{"formula": "CuAu-I ordered InGaAs2", "sg": "P-4m2", "case": "vacancy of Ga, an ordered alloy, in its lowest form at each charge", "xc": "DFT (r2SCAN)", "remark": "the spin is unsure; not checked against measurements", "minimum principal component of the elastic dipole tensor, charge state -1, Fermi level at the valence band maximum (positive for expansion) [eV]": -7.8, "P_2 (principal elastic dipole components ordered P_1 ≤ P_2 ≤ P_3, positive = expansive), q = -1, E_F = E_VBM [eV]": -6.0, "elastic dipole tensor, max. principal value (q = -1, E_F at VBM, > 0 for expansion) [eV]": -2.9}
{"formula": "amorphous multicomponent oxide with In, Ga and Zn cations in a mole ratio of 1:1:4", "case": "O atom (bonded to 1 Ga and 3 Zn; 3.28 Å from the defect) at an O vacancy (charge +2; the missing O was bonded to 2 In, 1 Ga and 1 Zn; nearest metals In at 1.9 Å, Zn at 2.0 Å, Ga at 2.4 Å, In at 2.6 Å and Zn at 3.2 Å)", "xc": "LAK on r2SCAN geometries", "remark": "such values missed their lab check; a learned potential made the glass; the sign means little, as η is near 1", "¹⁷O NMR quadrupolar coupling parameter C_Q [MHz]": 3.28}
{"formula": "gaseous TiCl(NMe2)2", "case": "name: chlorobis(dimethylamido)titanium", "xc": "ωB97M-V//ωB97X-D3(BJ)", "remark": "not checked against measurements; a ground state's spin is unsure", "AEA [eV]": 0.62, "anion VDE [eV]": 1.04}
{"formula": "gaseous NbH3", "case": "name: niobium trihydride", "xc": "ωB97X-D3(BJ)", "remark": "a structure keeps a stray imaginary mode", "r(Nb-H) (center to ligand) [Å]": 1.790, "∠H–Nb–H [°]": 120}
{"formula": "rutile-type TiO2 with 2 substitutional Al on the Ti sublattice and 1 vacancy on the O sublattice per 16-formula-unit cell", "case": "most stable structure found, monoclinic Cm, (110) film epitaxially constrained to IrO2, axes referred to ideal rutile with a ≤ b", "xc": "PBEsol on r2SCAN+rVV10 geometries", "remark": "not checked against measurements; the rutile cell can't hold a distortion that may lower it; for one orientation of the dopants", "average BEC of Al along a [e]": 4.03, "mean aluminum dynamical effective charge along the b axis [e]": 4.03, "mean Z*_cc(Al) [e]": 3.55, "average BEC of Ti along a [e]": 5.56, "mean titanium dynamical effective charge along the b axis [e]": 5.56, "mean Z*_cc(Ti) [e]": 6.09}
{"formula": "polar orthorhombic (Pca21) ZrO2 with Sc on 3.12% of the cation sites and Cl on 1.56% of the anion sites", "case": "stress-free, one quasi-random Zr31ScO63Cl cell, single domain, axis 1 the long one and 3 along the polarization as counted from fluorite", "xc": "r2SCAN+rVV10", "remark": "not checked against measurements", "e33 piezoelectric coefficient [C/m2]": -1.73, "e31 piezoelectric coefficient [C/m2]": -1.78, "e32 piezoelectric coefficient [C/m2]": -1.98, "e15 piezoelectric coefficient [C/m2]": -0.30, "e24 piezoelectric coefficient [C/m2]": 0.70}
{"formula": "monoclinic (P21/c) ZrO2 with Pb on 6.25% of the cation sites and compensating vacancies on 3.12% of the O sites", "case": "stress-free, one quasi-random Zr30Pb2O62 cell", "xc": "r2SCAN+rVV10", "remark": "not checked against measurements", "B_H [GPa]": 176, "Hill-averaged shear modulus [GPa]": 78}
{"formula": "a Si dangling bond (backed by three O) near the interface of SiO2 on Si0.5Ge0.5(001) strained to Si", "case": "3.2 Å into the amorphous SiO2 from interface 2", "xc": "hybrid DFT (HSE06)", "remark": "one site in one model; one charge is only metastable; this method missed its lab check; includes rebonding", "configuration coordinate displacement ΔQ for the 0/-1 transition [amu^½ Å]": 9.9}
{"formula": "the gas-phase dissociative ionization e⁻ + WCl(OH) → W(OH)⁺ + Cl + 2 e⁻", "xc": "CCSD(T)//ωB97X-D3(BJ)", "remark": "not checked against measurements; a ground state's spin is unsure", "thermochemical threshold at 0 K [eV]": 12.20}
{"formula": "one Zn atom on a perfect, vacancy-free 1T-HfS2 ML sheet (freestanding)", "xc": "r2SCAN+rVV10", "remark": "this method missed its lab check; may not be converged", "E_TS (through-sheet penetration, free atom = 0) [eV]": 3.23, "E_TS for penetration vs. bulk Zn [eV]": 4.92}
{"formula": "silicon-I", "case": "Ni substitutional, charge state 0, 1×10²⁰ defects per cm³", "xc": "r2SCAN + T-matrix and Boltzmann transport", "remark": "this method missed its lab check; the change in the bonds probably reaches beyond the atoms calculated; rough, as its electronic state depends on the k-points; rough, as an atom is too loosely held to be harmonic", "loss of lattice thermal conductivity (LTC) at 300 K [%]": 77, "defect contribution to the thermal resistivity at 300 K [m K/kW]": 21}
{"formula": "the Al adatom on Al-terminated L12 Al3Sc(110)", "case": "ideal cut, lowest-energy termination", "xc": "RPBE + transition-state theory with r2SCAN vibrations", "remark": "the same calculation in r2SCAN missed its lab check on pure metals' adatoms", "lg D_defect (D in cm²/s, 300 °C, along [001])": -8.9, "log10 of the surface mass-transport diffusivity δD (cm³/s) at 100 °C along [001], stoichiometric crystal": -23.2, "log10 of the surface mass-transport diffusivity δD (cm³/s) at 300 °C along [001], stoichiometric crystal": -18.2, "log10 of the surface mass-transport diffusivity δD (cm³/s) at 400 °C along [001], stoichiometric crystal": -16.8}
{"formula": "the gas-phase ligand exchange HfF4 + Si2H6 → HfHF3 + SiH3SiH2F", "xc": "ωB97M-V//ωB97X-D3(BJ)", "remark": "not checked against measurements; the saddle lies below the separated products", "enthalpy of the singlet transition state relative to the separated reactants at 298 K [kJ mol⁻¹]": 85.1}
{"formula": "amorphous multicomponent oxide with In, Ga and Zn cations in a mole ratio of 3:1:2", "case": "36 In atoms, quenched, defect-free, sample ID 2", "xc": "r2SCAN with semicore states", "remark": "such values missed their lab check, which had only other elements; a learned potential made the glass", "average absolute nuclear quadrupole coupling constant C_Q of ¹¹⁵In across all sites [MHz]": 209, "mean indium-115 quadrupolar coupling magnitude C_Q for the 17 atoms with 5 oxygen nearest neighbours [MHz]": 241, "mean indium-115 quadrupolar coupling magnitude C_Q for the 18 atoms with 6 oxygen nearest neighbours [MHz]": 178}
{"formula": "glassy SiO_x at x = 1.5 (Si44O66 structural model)", "case": "reaction Si-O + HF → Si-F + H-O of one molecule with one Si-O bond, for one representative 1.64 Å Si–O bond, attacked Si coordinated by 4 O, leaving O by 2 Si, Si–O–Si angle 124°", "xc": "PBE0-D3(BJ) on r2SCAN+rVV10 geometries", "remark": "the glass is a bond-switching model", "calculated Γ-point band gap of the cell before the molecule is introduced [eV]": 5.01, "calculated supercell band gap at Γ with the unreacted molecule nearby [eV]": 4.97, "calculated Γ-point electronic gap of the cell in the reaction's final state [eV]": 5.03}
{"formula": "AlBr adsorbed on Mo(111)", "xc": "r2SCAN+rVV10//rev-vdW-DF2", "remark": "the same calculation in rev-vdW-DF2 missed its lab check on binding energies; some starts fell apart, so it may be short-lived", "ΔG of adsorption at 200 °C and a pressure of 10 Pa, harmonic adsorbate model [eV]": -3.04, "ΔG of adsorption at 300 °C and a pressure of 10 Pa, harmonic adsorbate model [eV]": -2.80, "ΔG of adsorption at 400 °C and a pressure of 10 Pa, harmonic adsorbate model [eV]": -2.55}
{"formula": "Si4O5N2/Si(001) interface", "case": "Si atom (bonded to 2 N at 1.75 to 1.78 Å and 2 Si at 2.32 to 2.33 Å; 1.2 Å into the Si from the interface) in a stack", "xc": "hybrid DFT (HSE06)", "remark": "one small model of the interface", "ground-state Si partial charge from intrinsic atomic orbitals [e]": 0.85}
{"formula": "bare Cu(111)", "case": "ordered monolayer of the phosphonic acid C6H2F5O3P (R-PO(OH)2 → RPO3H* + ½ H2, R = pentafluorophenyl), 2.6 molecules per nm², 1 per cell", "xc": "rev-vdW-DF2", "remark": "not checked against measurements", "energy change per molecule on reaction of the gas with the uncoated surface (negative if energy is released) [eV]": -1.27, "reaction energy per unit area relative to the uncoated surface and gas-phase molecules (negative = favorable) [eV/nm²]": -3.3, "work function of the unfunctionalized surface [eV]": 5.08}
{"formula": "gas-phase reaction NiCp2 → NiCp + Cp", "xc": "a collision-limit estimate on CCSD(T)//PBE0-D3(BJ) with Lindemann falloff", "remark": "not checked against measurements", "upper bound on the rate constant as log10(k/s⁻¹), 300 °C, 100 Pa N2": -13.5}
{"formula": "the gas-phase reaction MoO2Br2 + Si(OH)(CH3)(OSiH3)2 → MoO(OSi(CH3)(OSiH3)2)(OH)Br2", "case": "second reactant: a molecular model of a silanol beside a methyl; surface modeled: a low-k organosilicate", "xc": "transition-state theory with Eckart tunneling on ωB97M-V//ωB97X-D3(BJ)", "remark": "not checked against measurements", "log₁₀[k_∞(100 °C)/(cm³ molec⁻¹ s⁻¹)]": -26.0, "log₁₀[k_∞(200 °C)/(cm³ molec⁻¹ s⁻¹)]": -24.3, "log₁₀[k_∞(300 °C)/(cm³ molec⁻¹ s⁻¹)]": -23.2, "log₁₀[k_∞(400 °C)/(cm³ molec⁻¹ s⁻¹)]": -22.3}
{"formula": "reaction in which ClO⁻ in water oxidizes the silicon–silicon bond of the Si model cluster Si(SiH3)F2-SiH3", "case": "extra explicit H2O: 3, etchant: 1 mol/L, reaction type: multistep oxidation", "xc": "ωB97M-V/SMD//B3LYP-D4", "remark": "this method missed its lab check; rough, as its top isn't a saddle", "gas-phase electronic energy term in the Gibbs free energy barrier ΔG‡ at 25 °C [kJ mol⁻¹]": 67.3, "contribution of implicit solvation to the free energy of activation at 25 °C [kJ mol⁻¹]": -17.5, "zero-point vibrational energy (ZPVE) contribution to the Gibbs energy of activation at 25 °C [kJ mol⁻¹]": -4.4, "thermal correction to ΔH‡ at 25 °C (ZPE not included) [kJ mol⁻¹]": 0.7, "entropic component of the activation free energy (−TΔS, 25 °C) [kJ mol⁻¹]": -2.0}
{"formula": "bcc W(001)/W(001) interface with 8.3 × 10¹⁴ Cl atoms/cm² between the two sides", "case": "from bottom to top, no twist between close-packed directions", "xc": "DFT (r2SCAN)", "remark": "an idealized interface", "net areal charge of the Cl from Bader (QTAIM) partitioning [e/nm²]": -5.8}
{"formula": "otherwise H-passivated 4H-SiC(000-1) surface with bilayer-high steps", "case": "reaction PH2* → PH* + H* (decomposition of an adsorbed fragment; the group's H moves to a surface Si atom that is two bonds from its site) at two neighbouring atoms of a step's edge (Si-PH2 and bare Si), 2.62 nm² surface cell", "xc": "transition-state theory on ωB97M-V//r2SCAN+rVV10 with a CCSD(T) cluster correction", "remark": "r2SCAN+rVV10 missed its lab check on barriers", "common logarithm of the reaction rate constant over the barrier (s⁻¹) at T = 1100 °C": 11.1, "common logarithm of the reaction rate constant over the barrier (s⁻¹) at T = 1350 °C": 11.4, "common logarithm of the reaction rate constant over the barrier (s⁻¹) at T = 1600 °C": 11.6}
{"formula": "formation of AsH2Br and GaBr(OH)2(H2O) from Br2 and Ga(OH)2(AsH2)(H2O) in aqueous solution", "case": "un-ionized molecules at 1 M in pure water, without explicit solvation", "xc": "DLPNO-CCSD(T)/CBS//B3LYP-D4 plus ωB97M-V/SMD solvation", "remark": "checked against only a few measurements", "ΔG of reaction (25 °C) [kJ mol⁻¹]": -214.7}